DFT results

[LAK on r2SCAN geometries] SiGe (F-43m) with V on 3.12% of the Ge sites (7.3×10²⁰ cm⁻³), ordered alloy, periodic array of neutral dopants, at the undoped r2SCAN lattice, no spin-orbit coupling (remark: not checked against measurements): mean energy of the majority-spin V d level in the valence band (above the valence band edge) = -0.54 eV, bottom of the majority-spin V d level in the valence band (above the valence band edge) = -1.26 eV, top of the majority-spin V d level in the valence band (above the valence band edge) = -0.20 eV, filling of the majority-spin V d level in the valence band = 99 %, share on V of the majority-spin V d level in the valence band = 53 %
[TASK on r2SCAN geometries] V-substituted Ge (Fd-3m, dopant site fraction 3.12%, dopant density 1.4×10²¹ cm⁻³), neutral dopants on a regular lattice, r2SCAN cell of the dopant-free crystal, SOC off, L valley used for the CBM (remark: not checked against measurements; the valence band edge is ill-defined): mean energy of the majority-spin V d level in the valence band (above the valence band edge) = -0.99 eV, bottom of the majority-spin V d level in the valence band (above the valence band edge) = -2.19 eV, top of the majority-spin V d level in the valence band (above the valence band edge) = -0.63 eV, filling of the majority-spin V d level in the valence band = 100 %, share on V of the majority-spin V d level in the valence band = 54 %